Simulation summary

When a freestanding nanowire (growth direction [100], diameter 0.65 nm) of Nb in Im3̄m, cubic (6 atoms per unit cell, T = 300 K, transport along the wire axis) is calculated with PBEsol + non-self-consistent spin-orbit coupling on rescaled r²SCAN geometries (remark: not checked against measurements; functionals differ widely on its moments; its moments gain little, and may vanish with more k-points), the conductance in the ballistic limit is 6.06 G₀, the ballistic conductance per unit area is 1.45 ×10¹⁵ S/m², the ballistic conductance per area normalized to the bulk value is 0.735 and the bulk-normalized conductivity (CRTA, same τ as bulk) is 0.853.

We ran PBEsol on rescaled r²SCAN geometries on a freestanding nanowire (growth direction [21̄1̄0], diameter 0.63 nm) of Os in P6₃/mmc, hexagonal (6 atoms per unit cell, T = 300 K, transport along the wire axis) (remark: not checked against measurements) and found that its conductance in the ballistic limit (Fermi energy shifted by -0.2 eV) is 6.66 G₀, its conductance in the ballistic limit (Fermi energy shifted by -0.1 eV) is 6.01 G₀, its conductance in the ballistic limit (Fermi energy shifted by +0.1 eV) is 5.81 G₀ and its conductance in the ballistic limit (Fermi energy shifted by +0.2 eV) is 5.26 G₀.

When a freestanding nanowire (growth direction [100], diameter 0.57 nm) of Mo₂N in I4₁/amd, tetragonal (periodic Mo₆N₃ cell of 9 atoms, current parallel to the wire, at 300 K) is calculated with RPBE on rescaled r²SCAN geometries (remark: not checked against measurements; partly reconstructed from the ideal cut), the conductance in the ballistic limit (Fermi energy shifted by -0.2 eV) is 1.73 G₀, the conductance in the ballistic limit (Fermi energy shifted by -0.1 eV) is 0.643 G₀, the conductance in the ballistic limit (Fermi energy shifted by +0.1 eV) is 0.742 G₀ and the conductance in the ballistic limit (Fermi energy shifted by +0.2 eV) is 1.73 G₀.

When a free-standing 0.83 nm diameter [2-1-10] nanowire of MoP in P-6m2 (12 atoms per repeat, as Mo6P6, 300 K, current along the wire) is calculated with PBEsol on rescaled r²SCAN geometries (remark: not checked against measurements; functionals differ widely on its moments), the conductance in the ballistic limit (Fermi energy shifted by -0.2 eV) is 5.01 G₀, the conductance in the ballistic limit (Fermi energy shifted by -0.1 eV) is 4.25 G₀, the conductance in the ballistic limit (Fermi energy shifted by +0.1 eV) is 4.44 G₀ and the conductance in the ballistic limit (Fermi energy shifted by +0.2 eV) is 5.13 G₀.

We ran PBEsol on rescaled r²SCAN geometries on a freestanding nanowire (growth direction [001], diameter 0.82 nm) of TiSi in Pnma, orthorhombic (periodic Ti₉Si₉ cell of 18 atoms, current parallel to the wire, at 300 K) (remark: not checked against measurements; very sensitive to the Fermi level) and found that its conductance in the ballistic limit (Fermi energy shifted by -0.2 eV) is 2.48 G₀, its conductance in the ballistic limit (Fermi energy shifted by -0.1 eV) is 3.04 G₀, its conductance in the ballistic limit (Fermi energy shifted by +0.1 eV) is 2.60 G₀ and its conductance in the ballistic limit (Fermi energy shifted by +0.2 eV) is 3.90 G₀.

When a freestanding nanowire (growth direction [100], diameter 1.73 nm) of ScAl₃ in Pm3̄m, cubic (periodic Al₄₂Sc₁₄ cell of 56 atoms, current parallel to the wire, at 300 K) is calculated with PBEsol on rescaled r²SCAN geometries (remark: not checked against measurements), the conductance in the ballistic limit is 10.1 G₀, the ballistic conductance per unit area is 0.338 ×10¹⁵ S/m², the ballistic conductance per area normalized to the bulk value is 0.579 and the bulk-normalized conductivity (CRTA, same τ as bulk) is 0.347.

When a freestanding nanowire (growth direction [110], diameter 1.31 nm) of AlCo in Pm3̄m, cubic (periodic Al₂₄Co₂₄ cell of 48 atoms, current parallel to the wire, at 300 K) is calculated with RPBE on rescaled PBEsol geometries (remark: not checked against measurements; the k-mesh may miscount a channel), the conductance in the ballistic limit is 7.93 G₀, the ballistic conductance per unit area is 0.439 ×10¹⁵ S/m², the ballistic conductance per area normalized to the bulk value is 1.05, the bulk-normalized conductivity (CRTA, same τ as bulk) is 0.671 and the percentage of ballistic conductance carried by majority-spin electrons is 49 %.

We ran DFT (r2SCAN) on a freestanding nanowire (growth direction [110], diameter 0.82 nm) of MoSi₂ in I4/mmm, tetragonal (periodic Mo₆Si₁₂ cell of 18 atoms, current parallel to the wire, at 300 K) (remark: not checked against measurements; magnetic here, unlike the bulk, perhaps spuriously; functionals differ widely on its moments; its moments gain little, and may vanish with more k-points) and found that its conductance in the ballistic limit (Fermi energy shifted by -0.2 eV) is 4.03 G₀, its conductance in the ballistic limit (Fermi energy shifted by -0.1 eV) is 4.70 G₀, its conductance in the ballistic limit (Fermi energy shifted by +0.1 eV) is 4.46 G₀ and its conductance in the ballistic limit (Fermi energy shifted by +0.2 eV) is 3.78 G₀.

When a freestanding nanowire (growth direction [100], diameter 1.06 nm) of WSi₂ in I4/mmm, tetragonal (periodic W₇Si₁₄ cell of 21 atoms, current parallel to the wire, at 300 K) is calculated with PBEsol + non-self-consistent spin-orbit coupling on rescaled r²SCAN geometries (remark: not checked against measurements; functionals differ widely on its moments; its moments gain little, and may vanish with more k-points), the conductance in the ballistic limit is 5.20 G₀, the ballistic conductance per unit area is 0.460 ×10¹⁵ S/m², the ballistic conductance per area normalized to the bulk value is 3.51 and the bulk-normalized conductivity (CRTA, same τ as bulk) is 1.44.

We ran DFT (r2SCAN) on a freestanding nanowire (growth direction [100], diameter 0.84 nm) of RhSi in P2₁3, cubic (periodic Rh₁₀Si₁₀ cell of 20 atoms, current parallel to the wire, at 300 K) (remark: not checked against measurements) and found that its conductance in the ballistic limit is 2.51 G₀, its ballistic conductance per unit area is 0.355 ×10¹⁵ S/m², its ballistic conductance per area normalized to the bulk value is 3.71 and its bulk-normalized conductivity (CRTA, same τ as bulk) is 2.80.

When a freestanding nanowire (growth direction [001], diameter 0.65 nm) of Al₂Cu in I4/mcm, tetragonal (periodic Al₇Cu₄ cell of 11 atoms, current parallel to the wire, at 300 K) is calculated with DFT (r2SCAN) (remark: not checked against measurements; partly reconstructed from the ideal cut), the conductance in the ballistic limit is 2.63 G₀, the ballistic conductance per unit area is 0.618 ×10¹⁵ S/m², the ballistic conductance per area normalized to the bulk value is 0.554 and the bulk-normalized conductivity (CRTA, same τ as bulk) is 0.395.

We ran DFT (r2SCAN) on a freestanding nanowire (growth direction [001], diameter 1 nm) of TiSi₂ in Fddd, orthorhombic (crystal axes a, b, c in increasing length, each repeating unit containing 48 atoms as Ti₁₆Si₃₂, conduction along the wire length at 300 K) (remark: not checked against measurements; partly reconstructed from the ideal cut; magnetic here, unlike the bulk, perhaps spuriously; functionals differ widely on its moments; the k-mesh may miscount a channel) and found that its conductance in the ballistic limit (Fermi energy shifted by -0.2 eV) is 1.56 G₀, its conductance in the ballistic limit (Fermi energy shifted by -0.1 eV) is 1.53 G₀, its conductance in the ballistic limit (Fermi energy shifted by +0.1 eV) is 2.43 G₀ and its conductance in the ballistic limit (Fermi energy shifted by +0.2 eV) is 2.35 G₀.